Computed values

PET-MAD-S 1.6+D3(BJ) (machine-learned potential) predicts that Al₆Ga₂P₇N [Cm, monoclinic] has a v_L (polycrystal) of 7.466 km s⁻¹, a polycrystalline shear wave velocity of 4.281 km s⁻¹ and a Debye temperature derived from elastic moduli of 532.9 K.

mBJ predicts that MgZnCdO₃ [Cm, monoclinic] has a theoretical electronic band gap of 2.51 eV.

r2SCAN+D3(BJ) predicts that In3GaSe4 [Pm] has a conduction-band effective mass of 0.11 m_0.

HSE06@PBE gives 2H-LiNbS2 [P63/mmc] a theoretical electronic band gap of 1.08 eV.